DFT results

r²SCAN+rVV10 run on RbAgSe [P63/mmc] finished: E_hull = 0.0 meV per atom, cohesive energy of the solid = 3.03 eV atom⁻¹, density ρ = 5.23 g/cm^3
r2SCAN run on Y4Co7Si6 [Im-3m] finished: ΔHf = -0.56 eV atom⁻¹
r2SCAN run on La4Ni3Sn [Pmm2] finished: average Bader volume of La = 25.6 Å³, average Bader volume of Ni = 21.9 Å³, average Bader volume of Sn = 32.8 Å³
r2SCAN run on Sc3Mg3PtAu2 [P-62m] finished: scandium 3d density of states at the Fermi energy per eV per scandium atom = 1.42, platinum 5d density of states at the Fermi energy per eV per platinum atom = 0.12, gold 5d density of states at the Fermi energy per eV per gold atom = 0.063